Calculated properties

formula	system	theory	remark	result
Si(111) whose top-layer Si atoms each carry one H	etch step (*Si)3SiH + HCl(g) → (*Si)2SiHCl + *SiH (HCl breaking the Si-Si back bond), 1.15 nm² supercell	ωB97M-V//r2SCAN+rVV10 with a CCSD(T) cluster correction	r2SCAN+rVV10 missed its lab check on barriers	activation energy from the adsorbed state 2.02 eV; transition state energy with respect to the separated reactants 1.90 eV; activation energy of the reverse reaction 1.84 eV; overall activation energy, taken as the largest climb from any state to a later one 2.02 eV
hydroxylated (101) face of α-cristobalite (SiO2) bearing 4.9 Q³ silanols per nm²	etch step (*O)3SiH + H2O(g) → (*O)3Si(OH) + H2(g) (H2O replacing H), cell area 1.63 nm²	r2SCAN+rVV10	this method missed its lab check on barriers	activation energy from the adsorbed state 1.83 eV; TS energy relative to isolated reactants 1.10 eV; backward barrier from the surface-bound products 2.34 eV
β-phase Si3N4(0001) covered by 6.0 OH and 6.0 NH per nm²	reaction N-H* + Ru(EtCp)(NC4H4) → N-Ru(EtCp)* + pyrrole (Ru(EtCp)(NC4H4) = (ethylcyclopentadienyl)(pyrrolyl)ruthenium), surface cell area 1.50 nm²	HSE06-D3(BJ)//r2SCAN+rVV10	r2SCAN+rVV10 missed its lab check on barriers; a higher saddle may lie on the way; other bonds change too; the saddle may be that of another motion; the slab has a lower form	activation barrier from the adsorbed state 1.48 eV; E_TS relative to the separated reactants 0.37 eV
hydrogen-passivated (2×1) reconstruction of the silicon (001) surface, outside the reaction site	reaction SiH2CH3* → SiH* + CH4(g) (elimination from an adsorbed fragment; the group's CH3 leaves with one of its own H atoms) at the two atoms of one dimer (Ge-SiH2CH3 and Ge-H), 2.36 nm² supercell	r2SCAN+rVV10	not checked against measurements	E_act 2.78 eV; backward barrier from the adsorbed products 1.10 eV